Calculations on a surface Hf atom (bonded to 5 O, and to 2 F of the adsorbate; 0.8 Å below the adsorbate-free surface's top heavy atom) beside intact adsorbed WF6 on pristine monoclinic HfO2(001) (0.95 nm⁻² coverage) with HSE06 ΔSCF on r2SCAN+rVV10 geometries (remark: its lab check passed, but had no case like this; the surface is metastable, as it has a lower form; its calibration, in a metal, may not carry over; at best metastable, as a reacted form is lower; a bond of the surface opens; less sure for a transition metal in a compound) yield an EB(Hf 4f7/2) (adsorbate-free surface E_vac = 0, calibrated to one experimental line) of 22.40 eV.